DFT results

Crystal	Space group	System	Theory	Wave-like tunneling fraction of κL at 300 K from the Boltzmann transport equation with a machine learning potential [%]	Relative weight of the four-phonon channel in the scattering of phonons that carry heat, from MLIP-based Boltzmann transport at 300 K [%]	MLIP-BTE mean free path Λ50 at 50% thermal conductivity accumulation at 300 K [nm]	κph(300 K) along a from Boltzmann transport with a machine-learned force field [W/m-K]	Phononic thermal conductivity κph parallel to the crystallographic b axis at 300 K from the BTE with a machine learning potential (MLP) [W/m-K]	MLIP-based BTE lattice thermal conductivity along c at 300 K [W/m-K]
LuBO3	C2/c	temperature: 300	Boltzmann equation in PET-MAD, on a structure that the potential relaxed and DFT didn't	9.35	9.8	53.7	4.14	3.53	4.72
Sn3As3P	I213, No. 199	temperature: 300	Boltzmann equation in PET-MAD, on a structure that the potential relaxed and DFT didn't	2.00	10.0	177.6	7.24	7.24	7.24